First-principles data

Crystal	Space group	System	Method	Remark	Result
*N₂H₄ → *NH₂NH + *H on Mo(110) predosed with oxygen to 8.0 atoms nm⁻²	-	in-plane cell area 1.12 nm²	optB88-vdW//rev-vdW-DF2	the same calculation in rev-vdW-DF2 missed its lab check on clean surfaces' barriers; the barrier may be too high, as the path starts above the reactants' lowest state; any barrier to entering the layer is left out	transition-state energy referenced to the vapor-phase reactant -0.67 eV
NiSi	Pnma	substrate-free layer, 0.77 nm thick, parallel to the (100) plane, 12 atomic planes, both surfaces ending in Si 0.87 Å above the adjacent Ni plane as cut, ordered N overlayer adsorbed on the upper surface at a coverage of 5.4 atoms nm⁻²	PBEsol on rescaled r2SCAN geometries	this method missed its lab check on elements' work functions; partly reconstructed from the ideal cut	average work function of the top and bottom surfaces 4.93 eV
NbCuTe₂	P2₁/m	structure optimized with r2SCAN, axes chosen so that c > a > b	PBEsol	-	v_F (Fermi-surface average) 3.35 ×10⁵ m/s
wurtzite AlN with substitutional Hf (4.17% of cations) and substitutional C (4.17% of anions)	-	zero external stress, random alloy modelled by one Al₄₆Hf₂C₂N₄₆ SQS, no domain walls	LDA	not checked against measurements	piezoelectric stress coefficient e33 2.12 C m⁻²; piezoelectric stress coefficient e31 -0.74 C m⁻²; piezoelectric stress coefficient e15 -0.32 C m⁻²; e31,f -1.46 C m⁻²
aqueous conversion of [ZrCl(H2O)7]³⁺ (dodecahedral, singlet) to [ZrCl(H2O)8]³⁺ (tricapped trigonal prismatic, singlet)	-	water gained or lost referenced to the liquid	ωB97M-V/SMD//B3LYP-D4 with no outer waters	not checked against measurements	standard ΔG at 25 °C 21.2 kJ/mol
fcc Cu(100) roughened by a half-monolayer strip of its own atoms between two straight steps	-	step-to-step spacing L ≈ 12.6 Å, 64 Å² periodic surface cell	r2SCAN	not checked against measurements	share of surface-reflected electrons that conserve k∥ 0.23; fraction of electrons reflected into a different band 0.00
dissociative electron capture by gaseous SnHBr₂ to give SnBr₂ + H⁻	-	-	r2SCAN-D4//ωB97X-D3(BJ)	not checked against measurements	reaction threshold energy from thermochemistry at 0 K 0.50 eV
3C-SiC	F-43m	N on C's site next to a vacancy of C, in its lowest form at each charge	DD-r2SCAN	not checked against measurements	relaxation volume in charge state -1 with the Fermi level at the valence band maximum -1.4 Å3; relaxation volume ΔV_rel of the -1 charge state, Fermi energy at the conduction band edge -1.1 Å3; (dE_f/dε_∥)_min over orientations, (001) biaxial strain, tension positive, q = -1, E_F = E_VBM -39 meV/%; largest (most positive) strain derivative of the formation energy among defect orientations, (001) biaxial tension, charge state -1, Fermi level at the valence band maximum 61 meV/%; strain sensitivity of the defect formation energy under [110] uniaxial tensile stress, signed minimum over orientations (q = -1, Fermi level at VBM) -109 meV/%; formation energy change per unit tensile strain under [110] uniaxial stress, highest value over orientations, q = -1, E_F at the valence band maximum 174 meV/%
α-cristobalite SiO₂(101) surface with 4.9 single silanol groups per nm²	-	N atom (in C6H20HfN3O3Zr; bonded to 2 C and Hf; accepting an H bond from O; one of 3 alike) of the adsorbed product of the step Zr-O-H* + Hf(NMe2)4 → Zr-O-Hf(NMe2)3* + HNMe2 (earlier: ZrCl4 binds at O-H and loses Cl as HCl, then H2O replaces the grafted group's Cl with OH, releasing HCl (three times)), coverage 0.61 × 10¹⁴ cm⁻²	PBEsol ΔSCF on r2SCAN+rVV10 geometries	not checked against measurements; the product may have lower forms	ΔE_B(N 1s) vs. N bonded to 2 C and 1 Hf in Hf(NMe2)4(g) 0.03 eV
antipolar Pbca phase of HfO₂ with Nd substituted on 18.8% of the cation sites and 4.69% of the O sites vacant for charge compensation	-	unstressed, disorder represented by a single Hf₂₆Nd₆O₆₁ quasirandom cell	r2SCAN+rVV10	not checked against measurements; the antipolar phase is strongly distorted; 4f levels left out	calculated E_gap (counting any defect levels) 4.12 eV
Sr-site-substituted SrZrO₃ in the perovskite structure (6 Ca per 8 f.u.)	-	one SQS supercell relaxed to zero stress, P21/m symmetry	r2SCAN+rVV10	not checked against measurements	mean Ca–X distance (X = bonded atom) 2.458 Å; shortest Ca bond length 2.326 Å; effective coordination number (ECN) of calcium 6.3; largest Ca displacement magnitude u_max from ideal positions 0.31 Å; mean Sr–X distance (X = bonded atom) 2.580 Å; shortest Sr bond length 2.440 Å
yttrium-doped ZrO₂ in the polar Pca2_1 phase, Y on 6.25% of cation sites with compensating V_O on 1.56% of O sites	-	epitaxially strained to the (111) plane of the polar phase at +1% biaxial strain, in its own lowest-energy orientation, single Zr₃₀Y₂O₆₃ SQS	HSE06 on r2SCAN+rVV10 geometries	not checked against measurements	calculated E_gap (counting any defect levels) 4.87 eV
Ni(CO)₄ adsorbed on (110)-oriented, Al/Ni-terminated NiAl after prior adsorption of 3.2 CH₃ per nm²	-	in-plane cell area 0.94 nm²	RPBE//rev-vdW-DF2	the same calculation in rev-vdW-DF2 missed its lab check on clean surfaces; it may split as it lands	binding energy to the surface (negative if bound) -0.21 eV
a-HfO₂ (6.7 OH/nm²)	-	reaction O-H* + Ru(tmm)(CO)3 → O-Ru(CO)3(tmm·H)* (Ru(tmm)(CO)3 = tricarbonyl(trimethylenemethane)ruthenium) at a full inhibitor layer of butylphosphonic acid (bound by BuPO3H2 + OH* → PC4H10O3* + H2O; 3.3 per nm²), less one molecule per cell,, A = 1.19 nm² per cell	optB88-vdW//r2SCAN+rVV10	not checked against measurements; a product has no bond to the surface, and might desorb; one patch of a glass that a learned potential made	E(adsorbed products) − E(separated reactants) -0.76 eV
MgO	Fm-3m	Rh on Mg's site	r2SCAN with HSE06 band edges	less sure for a partly filled d or f shell; the host's gap may be too narrow	(+/2+) defect level above the top of the valence band 0.92 eV; (+/2+) defect level below the bottom of the conduction band 5.62 eV; (0/+) defect level above the top of the valence band 3.86 eV; (0/+) defect level below the bottom of the conduction band 2.68 eV; (-/0) defect level above the top of the valence band 4.56 eV; (-/0) defect level below the bottom of the conduction band 1.98 eV
a free-standing (01-12) film of 8 cation layers cut from α (corundum, R-3c) Al2O3	-	indexed on a 4.8 × 4.8 × 13.0 Å cell, with 1 × (O replaced by 2 F) on each face per 24 Å² cell	r2SCAN+rVV10	not checked against measurements	surface energy γ (mean of both faces, relative to the crystal and free HF and H2O at 0 K) 0.81 J/m2; energy relative to the bulk α (corundum, R-3c) phase and free HF and H2O at 0 K 153.3 meV per cation; ΔE_rxn per O exchanged for 2 F (clean-slab reference, HF consumed, H₂O formed, negative if favored) -2.092 eV; absolute value of the vacuum-level discontinuity across the film 0.01 eV; change in ionization potential relative to the bare film (from the bulk VBM, averaged over both surfaces) 2.63 eV
In-Ga-O in the amorphous phase (In:Ga at. ratio 2:1)	-	O atom (bonded to 2 In and 1 Ga; 3.59 Å from the defect) at interstitial H (charge -1; as H on metal; nearest metals In at 1.9 Å, In at 1.9 Å, Ga at 2.5 Å, Ga at 2.6 Å and In at 3.2 Å)	r2SCAN	not checked against measurements; a learned potential made the glass; usually not the lowest form at this charge; includes a lasting rearrangement of the glass; without the cell's charged background, about 0.2 eV higher per unit of positive charge; with the core hole its sign may differ	initial-state contribution to the O 1s binding energy shift from the average over O atoms in the defect-free film -0.22 eV; initial-state ΔBE(O 1s) vs. the same atom without the defect -0.12 eV
the reaction CO* → C* + O* on Ru(0001) precovered with 11.8 O per nm²	-	1.02 nm² cell	harmonic transition-state theory on rev-vdW-DF2	this method missed its lab check on clean surfaces' barriers	log10 of the forward rate coefficient in s⁻¹ at 200 °C -29.2; log10 of the forward rate coefficient in s⁻¹ at 300 °C -22.1; log10 of the forward rate coefficient in s⁻¹ at 400 °C -17.1; log10 of the reverse rate constant in s⁻¹ at 300 °C, per site at unit coverages -1.3; log10 of the reactive uptake coefficient at 300 °C, excluding site blocking by the layer -24.0
amorphous In-Zn oxide (In:Zn = 1:1)	-	O atom (bonded to 2 In and 2 Zn; 1.68 Å from the defect) at interstitial H (charge +1; as a hydroxyl; nearest metals In at 2.6 Å, Zn at 2.6 Å, In at 2.7 Å, In at 2.9 Å and In at 3.0 Å)	HSE06 on r2SCAN geometries	such values missed their lab check; a learned potential made the glass; includes a lasting rearrangement of the glass	¹⁷O C_Q -3.10 MHz
WC	P-6m2	Ru migration by the vacancy mechanism, on C's site, paired with a vacancy of C	r2SCAN	-	Bader charge on Ru in the most stable configuration -0.47 e; local magnetic moment on Ru in the most stable configuration 0.0 Bohr magnetons; ΔV_rel (ground state) 11.3 Å3; closest Ru-W contact in the lowest-energy structure 2.36 Å; closest Ru-C contact in the lowest-energy structure 2.39 Å
hexagonal La₂O₃	-	Al substituting for La (AlLa), charge +1, spin 1/2, about Cs symmetry, nucleus: La with 7 O at 2.32 to 2.67 Å, 2.67 Å from the atom with the most spin	DD-PBE0 on HSE06 geometries	the isotropic part lacks core polarization	isotropic HFCC for lanthanum-139 -1.37 MHz; anisotropic HF constant b of ¹³⁹La (defined by A∥ = a + 2b) 27.8 MHz
otherwise H-covered Si0.25Ge0.75(001)-2×1	-	band of the symmetric Ge-H stretch of GeH3 bonded to Si (2 modes per cell) at the reacting site after the step Ge2H6(g) → GeH3* + GeH3* (at the two atoms of one dimer (bare Si and bare Si)), 2.5 nm² cell	rev-vdW-DF2	the product may have lower forms	average length of the bonds undergoing the stretching vibration 1.543 Å
TiF₃(ads) → TiF₂(ads) + F(ads) on TiN(100) with mixed N/Ti termination	-	-	RPBE//rev-vdW-DF2	this method puts whole depositions too far uphill	reaction energy relative to isolated adsorbed species, without coadsorbate interactions 0.45 eV
the gas-phase reaction GeCl3(NiPr2) → GeCl3 + NiPr2	-	-	a collision-limit estimate on r2SCAN-D4//PBE0-D3(BJ)	not checked against measurements	log10 of an upper bound on the high-pressure rate constant in s⁻¹ at 200 °C -8.4; log10 of an upper bound on the high-pressure rate constant in s⁻¹ at 300 °C -3.4; log10 of an upper bound on the high-pressure rate constant in s⁻¹ at 400 °C 0.1
gaseous ZrO	-	name: zirconium monoxide	PBE0-D3(BJ)//ωB97X-D3(BJ)	not checked against measurements	VDE (anion) 1.19 eV
amorphous InGaZnO4 of low density (5.24 g/cm³)	-	O atom (bonded to 1 Ga and 2 Zn; 3.77 Å from the defect) at interstitial H (charge -1; as a hydroxyl; nearest metals Ga at 2.4 Å, Zn at 2.5 Å, Zn at 2.5 Å, In at 2.6 Å and In at 3.1 Å)	HSE06 on r2SCAN geometries	such values missed their lab check; a learned potential made the glass; metals trap two of the electrons, and in HSE06 such forms are almost never as stable as charge +1; includes a lasting rearrangement of the glass	¹⁷O C_Q 4.57 MHz
In-Ga-O in the amorphous phase (In:Ga at. ratio 1:1)	-	O atom (bonded to 3 Ga; 2.50 Å from the defect) at an O vacancy holding one H (charge +1; as H on metal; the missing O was bonded to 1 In and 2 Ga; nearest metals Ga at 1.8 Å, In at 2.0 Å, Ga at 2.7 Å, Ga at 3.0 Å and In at 3.2 Å)	LAK on r2SCAN geometries	such values missed their lab check; a learned potential made the glass	¹⁷O C_Q 4.62 MHz
OSiO adsorbed on the Al-terminated (110) surface of γ-TiAl	-	-	RPBE//rev-vdW-DF2	the same calculation in rev-vdW-DF2 missed its lab check	formation energy referenced to gas-phase H₂O, SiH₄ and H₂ -2.05 eV
non-crystalline LaAlO₃	-	reaction La-O + NH3 → La-NH2 + H-O of one molecule with one La-O bond, at one 2.59 Å bond picked as typical, with the attacked La bonded to 7 O, and the leaving O to 1 Al and 3 La at angles of 92°, 99° and 102° to the bond, at the transition state	r2SCAN+rVV10	a learned potential made the glass; other bonds change too; a higher saddle may lie on the way	partial charge of the attacked lanthanum from Bader analysis 2.14 e; leaving O Bader charge -1.46 e; net Bader charge on the reacting molecule's N -1.40 e; QTAIM charge of the transferred H atom 0.54 e
clean Si0.75Ge0.25(001)-2×1	-	reaction SiH2Cl2(g) → SiHCl2* + H* (dissociative adsorption) at the two atoms of one dimer (bare Si and bare Si), 2.41 nm² cell	transition-state theory on rev-vdW-DF2//r2SCAN+rVV10	r2SCAN+rVV10 missed its lab check on barriers; one random arrangement of the alloy	common logarithm of the rate constant in s⁻¹ for the adsorbed reactant to cross the barrier at 800 °C 10.2; common logarithm of the rate constant in s⁻¹ for the adsorbed reactant to cross the barrier at 1000 °C 10.4
native oxide of molybdenum, modeled as amorphous MoO₃ with 4.1 OH per nm²	-	reaction O-H* + Hf(NMe2)4 → O-Hf(NMe2)3* + HNMe2 (Hf(NMe2)4 = tetrakis(dimethylamido)hafnium) at a full inhibitor layer of ethanol (bound by EtOH + OH* → C2H5O* + H2O; 3.4 per nm²), less one molecule per cell,, A = 1.46 nm² per cell	rev-vdW-DF2//r2SCAN+rVV10	not checked against measurements; a structure isn't fully relaxed; from a constrained structure, not a true saddle; may be too low, as electrons probably enter the slab's coarsely sampled conduction band; one patch of a glass that a learned potential made; the true top may be higher	transition-state energy relative to the separated reactants -1.64 eV
wurtzite ZnO	P6₃mc	Zn vacancy (VZn), overall spin moment 2 μB when the defect charge is 0, 1 μB when it is -1	HISS	-	configuration-coordinate difference ΔQ between the q = 0 and q = -1 equilibrium geometries 2.73 amu^½ Å; largest atomic displacement between the 0 and -1 charge states 0.18 Å